DFT results

With r2SCAN+rVV10, we obtain for the reaction Y-O + HF → Y-F + H-O of one molecule with one Y-O bond in amorphous phase of Y₂O₃ (state: product, site: one 2.32 Å bond selected for low TS energy, attacked Y neighbours: 6 O, leaving O neighbours: 3 Y, angles to the bond at O: 96°, 131°) (remark: a learned potential made the glass; other bonds change too; the molecule falls apart with no barrier) a Bader charge on Y at the site of attack of 2.19 e, a Bader charge on the leaving O atom of -1.44 e, a Bader charge of the fluorine from the molecule of -0.84 e and a q_Bader(transferred H) of 0.66 e. Calculations on the reaction Y-O + HF → Y-F + H-O of one molecule with one Y-O bond in amorphous phase of Y₂Si₂O₇ (at one 2.19 Å bond picked as typical, with the attacked Y bonded to 7 O, and the leaving O to 1 Si and 2 Y at angles of 97° and 123° to the bond, in the product) with r2SCAN+rVV10 (remark: a learned potential made the glass; other bonds change too; the molecule falls apart with no barrier; the attacked bond doesn't fully break) yield a Bader charge on Y at the site of attack of 2.28 e, a Bader charge on the leaving O atom of -1.42 e, a Bader charge of the fluorine from the molecule of -0.80 e and a q_Bader(transferred H) of 0.64 e.